DFT results

DFT-LDA predicts that TlSe-type InGaTe2 [I4/mcm] has a mean atomic volume of 27.6 A^3/atom.